Calculated properties

[DFT (LDA)] ε-Al8Fe5, Hf at the Al position (12-fold site), 1 in 16: DOS within ~0.4 eV of EF = 0.692 states/eV per atom, spin polarization near EF = -49.01 %, total spin moment per cell = 13.92 μ_B, largest atomic spin magnetic moment = 1.668 μ_B
[r2SCAN+rVV10] SnTi3 [Pm-3m, cubic], Mn at the Ti position, 1 in 24 (remark: doubtful: the cells may be in different spin or electronic states, so their differences needn't come from the stated change): DOS within ~0.4 eV of EF = 1.013 states/eV per atom, spin polarization near EF = 0.20 %, total spin moment per cell = 2.229 μ_B
[DFT (PBEsol)] Rh3LaMg9 [P-1, triclinic]: DOS within ~0.4 eV of EF = 0.655 states/eV per atom
[MS-B86bl] Ga3CuPd4Sr2 [P-4m2, tetragonal]: DOS within ~0.4 eV of EF = 0.468 states/eV per atom
[hybrid DFT (HSE06)] Ag5Pt7 [P2/m, monoclinic], Zn at the Ag position (next to 5 Ag and 7 Pt), 1 in 10: DOS within ~0.4 eV of EF = 0.552 states/eV per atom
[SG4] Zn2Pt7Ca3 [C2/m, monoclinic], neutral Pt vacancy (7-fold site), 36-atom cell: DOS within ~0.4 eV of EF = 0.502 states/eV per atom
[hybrid DFT (HSE06)] TiNbAl3Pt3 [Pmm2]: DOS within ~0.4 eV of EF = 0.437 states/eV per atom, Voigt–Reuss–Hill shear modulus = 78.65 GPa, VRH-averaged elastic modulus E = 205.1 GPa, frequency of the highest optical mode at Γ in the computed cell = 347.1 1/cm, ν (Hill average) = 0.304, aggregate compressional wave velocity VP = 5.069 km/s
[DFT (PBEsol)] PtIrSi [F-43m, cubic], neutral Si self-interstitial, 48-atom cell: DOS within ~0.4 eV of EF = 0.238 states/eV per atom
[HISS] Pt4Rh5CuRu10 [Pm, monoclinic], close pair: DOS within ~0.4 eV of EF = 0.824 states/eV per atom
[r2SCAN+SOC] Ta2Pd [P4/nmm]: DOS within ~0.4 eV of EF = 0.767 states/eV per atom
[r2SCAN-L] HfCoSi [Pnma], neutral Co interstitial, 24-atom cell: DOS within ~0.4 eV of EF = 0.601 states/eV per atom
[DFT (LDA)] Hf4ZrSe8Te2 [Cm]: DOS within ~0.4 eV of EF = 0.197 states/eV per atom